When ZrRhBi (F-43m) (on the lattice of ZrRhSb) is calculated with TPSSh, the calculated band gap is 1.44 eV. We ran DFT (PBEsol) on Nb5TaLi2O16 (P1, triclinic) and found that its calculated band gap is 2.97 eV. We ran hybrid DFT (HSE06) on Hf2SiGe3N8 (C2/m) and found that its calculated band gap is 1.35 eV. We ran DFT (r2SCAN) on GaCd2KSe4 (I-4, tetragonal) and found that its calculated band gap is 1.04 eV. When Bi2GaIn (Pmm2, orthorhombic) (fixed InGaSb2 cell) is calculated with hybrid DFT (HSE06), the calculated band gap is 0.00 eV. When CuRu (P4mm, tetragonal) is calculated with vdW-DF, the calculated band gap is 0.00 eV. We ran DD-PBE0 on dreyerite (VBiO4) and found that its calculated band gap is 3.97 eV. We ran PBEsol+SOC on In3Y2La (P4/mmm, tetragonal) and found that its calculated band gap is 0.00 eV. When La2CdPbO4Br2 (Amm2) is calculated with DD-r2SCANH, the calculated band gap is 4.24 eV. When NaLaTiO4 (P4/nmm) is calculated with DD-r2SCANH, the calculated band gap is 5.23 eV. We ran hybrid DFT (HSE06) on Al4GaN5 (Immm, orthorhombic) (under uniaxial strain of +3% in the [010] direction, other dimensions fixed) and found that its calculated band gap is 4.12 eV. We ran hybrid DFT (HSE06) on K4SeSO6 (P3m1) (-2% biaxial strain in the (0001) plane) and found that its calculated band gap is 5.81 eV.